Calculations on one HCl molecule in densified vitreous SiO<sub>2</sub> (single-cell bottleneck in a ring containing 9 silicon and 9 oxygen atoms, center-to-nearest-atom distance 1.99 Å in the pristine glass, closest approach 1.51 Å between H and O) with PBE0-D3(BJ) on r²SCAN+rVV10 geometries (remark: not checked against measurements; the glass is a bond-switching model; for the intact gas, which may also react with the glass; the top is approximate, as no saddle converged) yield a permeation barrier (highest point on the lowest-barrier path through the glass, relative to the free gas) of 2.23 eV and an energy barrier for diffusion along the easiest path through the glass (highest point minus lowest-energy site) of 2.18 eV.